Calculated properties

BaTi15C12O6 (P-31m) by DFT-r2SCAN -> γ (most stable face and termination) 0.79 J m⁻², work function Φ for the most stable facet and termination 1.27 eV
Ta5Ni13Pd2 (I4/m), element: Pd by DFT-r2SCAN -> γ (most stable face and termination) 2.07 J m⁻², work function Φ for the most stable facet and termination 4.39 eV, plan-view Pd share of the lowest-surface-energy plane 97 %
tetragonal Ba2La8Al2As2O3 (I4/mmm) by r2SCAN+rVV10 -> γ (most stable face and termination) 0.44 J m⁻², work function Φ for the most stable facet and termination 2.32 eV
tetragonal CsY10O10 (cesium yttrium oxide) (P4/nmm) by r2SCAN+rVV10 -> γ (most stable face and termination) 0.12 J m⁻², work function Φ for the most stable facet and termination 1.93 eV
Ba3MgAu5 (Pnma) by DFT-r2SCAN -> γ (most stable face and termination) 0.46 J m⁻², work function Φ for the most stable facet and termination 2.40 eV
tetragonal CoCu10Si (cobalt copper silicide) (I4/mmm), element: Si by DFT-r2SCAN -> γ (most stable face and termination) 1.86 J m⁻², work function Φ for the most stable facet and termination 4.48 eV, plan-view Si share of the lowest-surface-energy plane 0.00 %
tetragonal NbCrC (niobium chromium carbide) (P4/nmm) by DFT-r2SCAN -> γ (most stable face and termination) 1.59 J m⁻², work function Φ for the most stable facet and termination 3.24 eV
Mn4AlB4 (Immm), element: Al by DFT-r2SCAN -> γ (most stable face and termination) 1.62 J m⁻², work function Φ for the most stable facet and termination 4.03 eV, plan-view Al share of the lowest-surface-energy plane 88 %